Calculated properties

behierite (BTaO4), (100) slab, 9.3 Å thin film | DFT (PBEsol) | ionization energy: 7.3 eV
Ca3BN3 (P4/mmm), (110) surface, 10.0 Å film | DFT (PBEsol) | ionization energy: 2.8 eV
Si3GeSn2 (Imm2), (100) surface, 4.1 Å film, hydrogen-capped | revPBE | ionization energy: 4.8 eV
Ga2Te3 (Cc), (010) slab, 6.4 Å thin film | HSE06@PBE | ionization energy: 5.4 eV
K4HfCS6 (Imm2), (010) slab, 17.0 Å thin film | HSE06@PBE | ionization energy: 5.2 eV
Li2Ga2Se3S (Cm), (010) slab, 7.9 Å thin film | DFT (PBEsol) | ionization energy: 5.6 eV
Y3Sc2InN6, slab model of the (010) surface, approximately 7 Å in thickness, {110}-oriented with respect to the parent tetragonal axes | HSE06 hybrid DFT | ionization energy: 3.9 eV
BAlAsSb (P3m1), (11-20) slab, 5.6 Å thin film | DFT-LDA | ionization energy: 4.4 eV
bcc Hg, (001) slab, 3.8 Å thin film | r²SCAN+D3(BJ) | ionization energy: 5.6 eV
Ga2AlSb3 (Imm2), (100) slab, 6.6 Å thin film | HSE06@PBE | ionization energy: 5.0 eV
SiGe (Pnma), (100) surface, 9.8 Å film, hydrogen-capped | HSE06 hybrid DFT | ionization energy: 4.8 eV
In2GaAl2P5 (Cm), (010) surface, 4.0 Å film | HSE06@PBE | ionization energy: 6.1 eV